Computed values

According to r²SCAN, RbMn$_4$O$_8$ (P2/m, No. 10) has a B$_0$ of 145 GPa.
At the r²SCAN level, Ti2TlC (R-3m) shows a B$_0$ of 134 GPa.
At the r²SCAN level, SrWSiN$_4$ (P1, No. 1) shows a B$_0$ of 87 GPa.
At the r²SCAN level, ReMn$_3$Al$_5$Si$_3$ (P4mm, No. 99) shows a B$_0$ of 164 GPa.
At the r²SCAN level, Sm$_3$Cu$_2$O$_6$ (I4/mmm, No. 139) shows a B$_0$ of 156 GPa.
At the r²SCAN level, Tl2GeTe3 (Pnma) shows a B$_0$ of 18 GPa.
At the r2SCAN+rVV10 level, Li$_4$BaSe$_3$ (R$\bar{3}$m, No. 166) shows a B$_0$ of 36 GPa.
At the r2SCAN+rVV10 level, RbSb$_3$Se$_5$ (P2$_1$/c, No. 14) shows a B$_0$ of 21 GPa.
At the r²SCAN level, AgTiS$_2$ (P6$_3$/mmc, No. 194) shows a B$_0$ of 78 GPa.
According to r²SCAN, YAl$_3$Ge$_3$ (R$\bar{3}$, No. 148) has a B$_0$ of 67 GPa.
At the r²SCAN level, MnNi$_7$ (Fm$\bar{3}$m, No. 225) shows a B$_0$ of 205 GPa.
According to r2SCAN+U, Sr2HoMoO6 (P21/c, No. 14) has a B$_0$ of 150 GPa.
At the r²SCAN level, YZr$_5$O$_{12}$ (P1, No. 1) shows a B$_0$ of 197 GPa.
According to r²SCAN, Na$_2$AgAl$_4$Si$_2$ (I4/mmm, No. 139) has a B$_0$ of 53 GPa.
According to r²SCAN, Ta$_9$Ir$_8$AuGa$_2$Si$_7$ (I$\bar{4}$m2, No. 119) has a B$_0$ of 217 GPa.
According to PBEsol, HfTaCP (Pnnm, No. 58) has a B$_0$ of 228 GPa.
At the r²SCAN level, LiBa$_2$Zr(PO$_4$)$_3$ (P6$_3$, No. 173) shows a B$_0$ of 48 GPa.
At the r²SCAN level, LiAuGe$_2$Cl$_6$ (R$\bar{3}$, No. 148) shows a B$_0$ of 9 GPa.
According to r²SCAN, Rb$_2$W$_3$O$_9$(SeO$_3$) (P6$_3$, No. 173) has a B$_0$ of 54 GPa.
According to r²SCAN, CaHf(BO$_3$)$_2$ (R$\bar{3}$, No. 148) has a B$_0$ of 125 GPa.
At the r2SCAN+U level, iron aluminate (I4$_1$/amd, No. 141) shows a B$_0$ of 206 GPa. Experimentally, FeAl2O4 (spinel, Fd-3m) has a bulk modulus of 210.3 GPa (298 K, adiabatic, ultrasonic pulse).
According to r2SCAN+rVV10, Cs$_4$CdTe$_3$ (P2$_1$3, No. 198) has a B$_0$ of 15 GPa.
According to PBEsol, Sc2PbN (P63/mmc, No. 194) has a B$_0$ of 110 GPa.
At the r²SCAN level, Na2HoF5 (C222, No. 21) shows a B$_0$ of 56 GPa.
At the PBEsol level, Sc17Ti18N36 (I-4m2) shows a B$_0$ of 249 GPa.
At the r2SCAN+rVV10 level, Li2SrSiTe2Se2 (Fmm2) shows a B$_0$ of 31 GPa.
According to r2SCAN+U, NiPtRhIrO$_6$ (R3, No. 146) has a B$_0$ of 236 GPa.
At the r²SCAN level, ScHf$_2$N$_3$ (P6$_3$/mmc, No. 194) shows a B$_0$ of 246 GPa.
At the r2SCAN+rVV10 level, ZnCo$_2$S$_3$ (I$\bar{4}$m2, No. 119) shows a B$_0$ of 77 GPa.
According to r²SCAN, rhombohedral Lu$_6$MoO$_{12}$ has a B$_0$ of 164 GPa.
According to PBEsol, ε-dititanium nitride has a B$_0$ of 220 GPa.
At the r²SCAN level, CuCd$_2$GaSe$_4$ (I$\bar{4}$2m, No. 121) shows a B$_0$ of 59 GPa.